Simulation summary

aminated monoclinic HfO2(001), with 3.8 bridging NH2 and 3.8 bridging OH per nm², surface Hf atom (bonded to 6 O, and to O of the adsorbate; 1.6 Å below the adsorbate-free surface's top heavy atom) beside intact adsorbed acetic acid, coverage 0.95 per nm² | HSE06 ΔSCF on r2SCAN+rVV10 geometries (remark: its lab check passed, but had no case like this; the surface is metastable, as it has a lower form; at best metastable, as a reacted form is lower; a bond of the surface opens; less sure for a transition metal in a compound) | Hf 4f7/2 binding energy shift relative to the substrate peak: 0.18 eV
decomposition of chemisorbed or physisorbed CH3CH2CH3 to surface-bound CH3CH2CH2 and H on Al/Ir-terminated IrAl(110) | rev-vdW-DF2 (remark: this method missed its lab check) | activation energy from the adsorbed reactant: 0.67 eV | saddle-point energy with respect to the gaseous reactant: 0.31 eV
cubic LiPtIn2 [Fm-3m, #225] | r2SCAN + Boltzmann transport with electron-phonon scattering (remark: this method missed its lab check on Hall coefficients for a constant mean free path) | ordinary RH at 295 K (low-field limit, negative if electron-like): 1.33 ×10⁻¹⁰ m³/C | 295 K carrier Hall mobility (phonon scattering only): 15 cm² V⁻¹ s⁻¹
amorphous indium gallium zinc oxide with an atomic ratio of In:Ga:Zn = 4:2:3, O atom (bonded to 4 In; 3.58 Å from the defect) at an O vacancy holding one H (charge +1; as H on metal; the missing O was bonded to 1 In, 1 Ga and 1 Zn; nearest metals Ga at 2.0 Å, Zn at 2.0 Å, In at 2.2 Å, In at 3.2 Å and In at 3.3 Å) | r²SCAN (remark: not checked against measurements; a learned potential made the glass; includes a lasting rearrangement of the glass; without the cell's charged background, about 0.2 eV higher per unit of positive charge; with the core hole its sign may differ) | initial-state O 1s core-level binding energy shift relative to the O average in the defect-free film: 0.53 eV | O 1s BE shift (initial state only, same atom, defective minus pristine): 0.18 eV
amorphous In-Ga-Zn oxide (In:Ga:Zn = 2:1:3), O atom (bonded to 1 In, 1 Ga and 1 Zn at 1.82 to 2.17 Å), defect-free, quenched sample 2 | r2SCAN with semicore states (remark: such values missed their lab check; a learned potential made the glass; the sign means little, as η is near 1) | oxygen-17 quadrupolar coupling C_Q: 3.67 MHz
aqueous cleavage of the Si-N bond of Si(NH2)3-N(SiH3)2 (a cluster model of silicon nitride) by water (helped by NH4⁺), 1 M etchant, 3 more waters treated explicitly, associative channel | ωB97M-V/SMD//B3LYP-D4 (remark: this method missed its lab check; probably overstates the barrier, as another protonated group would leave first; another path, with a much lower barrier, may be taken instead; ωB97M-V's Si-N barriers are far below those from measured etch rates) | ΔE‡_elec(gas) contribution to ΔG‡ (25 °C): 79.8 kJ/mol | implicit solvation contribution to the free energy barrier at 25 °C: 4.8 kJ/mol | zero-point energy contribution to the Gibbs free energy of activation at 25 °C: -9.3 kJ/mol | thermal enthalpy term in the activation free energy at 25 °C: -4.2 kJ/mol | entropic barrier −TΔS‡ at 25 °C: 10.1 kJ/mol
Ru(0001), with a full layer of H in fcc hollows, N atom (in C6H16N, which has no bond to the surface; bonded to H and 3 C) of reacted NEt3 (turned into C6H16N (with H from the slab, with no bond to the surface)), coverage 0.99 per nm² | r2SCAN ΔSCF on r2SCAN+rVV10 geometries (remark: not checked against measurements; other products may be lower) | initial-state part of the N 1s shift (relative to N bonded to 3 C in gaseous NEt3, after adding the adsorbate-free surface's work function): 5.43 eV
DB_N (Si–N–Si site) in the vicinity of the SiO2-on-Si3N4 interface, 2.9 Å deep in a-Si3N4, measured from interface 2 | r²SCAN (remark: one site in one model; shallow levels aren't counted) | most stable defect charge state with the Fermi energy at the amorphous Si3N4 valence-band edge: 0.00 e | equilibrium charge state at EF = EC in a-Si3N4: -1 e
decomposition of chemisorbed or physisorbed AlBr2 to surface-bound AlBr and Br on Al/Sc-terminated Al3Sc(111) | optB88-vdW//rev-vdW-DF2 (remark: the same calculation in rev-vdW-DF2 missed its lab check) | activation energy from the adsorbed reactant: 0.13 eV
a-SiO2 with a surface OH coverage of 4.1 per nm², reaction C3H9Si* + NH3 → C3H11NSi + H* at a full inhibitor layer of (dimethylamino)trimethylsilane (bound by SiMe3(NMe2) + H* → SiC3H9* + C2H7N; 2.8 per nm²), at a gas pressure of 10 Pa, in a 1.45 nm² simulation cell | transition-state theory on HSE06-D3(BJ)//r2SCAN+rVV10 (remark: r2SCAN+rVV10 missed its lab check on layers' densities and losses; one patch of a glass that a learned potential made; the slab has a lower form) | Arrhenius activation energy Ea with the adsorbed state as initial state, T = 250 °C: 1.27 eV | log10 of the rate constant from the adsorbed state in s⁻¹ at 250 °C: -1.7 | log10(k_rev/s⁻¹) at 250 °C: 3.7 | Arrhenius activation energy of the gaseous product's desorption step, 250 °C: 0.84 eV | log10 of the first-order rate constant for desorption of the gaseous product in s⁻¹ at 250 °C: 10.1 | log10 of the probability of reaction per gas-surface collision at 250 °C: -14.6
amorphous Si3N4 with 4.3 NH2 and 4.3 NH per 100 Å² of surface, reaction [C2H3O2]* + Hf(MeCp)2Me2 → Me* + [C2H3O2]Hf(MeCp)2Me (Hf(MeCp)2Me2 = dimethylbis(methylcyclopentadienyl)hafnium) at a full inhibitor layer of acetic acid (bound by AcOH + NH2* → C2H3O2* + NH3; 4.3 per nm²), less one molecule per cell,, cell footprint 1.16 nm² | HSE06-D3(BJ)//r2SCAN+rVV10 (remark: not checked against measurements; from a constrained structure, not a true saddle; its edge-sharing tetrahedra may be unusually reactive; one patch of a glass that a learned potential made; the slab has a lower form) | ΔETS (vs. separated reactants): 0.80 eV
Cl(ads) on bare Mo(110), atomic adsorption, coverage of 0.89 × 10¹⁴ cm⁻² | r2SCAN+rVV10 | Bader charge on the adsorbate (net, positive for electron loss): -0.65 e | change in work function on adsorption (ΔΦ): -0.07 eV | modulus of the adsorbate's Hirshfeld-projected spin magnetic moment: 0.00 μ_B
the gas-phase dissociative electron attachment e⁻ + ScCl2(OiPr) → ScCl2 + OiPr⁻ | B2GP-PLYP-D3(BJ)//ωB97X-D3(BJ) (remark: not checked against measurements) | reaction threshold energy from thermochemistry at 0 K: 3.63 eV
isolated slab of 6 cation layers cut parallel to the (100) plane of β-Ga2O3 (space group C2/m), indexing cell 12.2 × 3.0 × 5.8 Å, surface cell 2×1, NH3 coverage per face: 2 per 35 Å² | r2SCAN+rVV10 (remark: not checked against measurements) | ⟨q_Bader⟩ of cations in cation layer 1 (surface layer = 1, average of both faces): 1.92 e | ⟨q_Bader⟩ of cations in cation layer 2 (surface layer = 1, average of both faces): 1.96 e | ⟨q_Bader⟩ of cations in cation layer 3 (surface layer = 1, average of both faces): 1.96 e
wurtzite gallium nitride [P6_3mc, #186], vacancy-H pair (V_Ga–H_i), charge 0, spin 1, about Cs symmetry, nucleus: Ga with 4 N at 1.93 to 1.94 Å, 1.94 Å from the atom with the most spin, mean of 2 alike | PBEsol on HSE06 geometries | ⁶⁹Ga quadrupolar coupling constant CQ: 7.28 MHz | atomic spin population (Voronoi partitioning): 0.002 electrons
cubic zirconium nitride, substitutional C on the N site (C_N) | PBEsol (remark: not checked against measurements) | ΔEf at a hydrostatic volume change ΔV/V0 = -1.5%: 50 meV | ΔEf at a hydrostatic volume change ΔV/V0 = +1.5%: -48 meV | E_f(ε) − E_f(0) for biaxial strain ε = -2% in the (001) plane: 112 meV | E_f(ε) − E_f(0) for biaxial strain ε = +2% in the (001) plane: -102 meV | change in defect formation energy at -1% strain under uniaxial stress along [100]: 22 meV | change in defect formation energy at +1% strain under uniaxial stress along [100]: -22 meV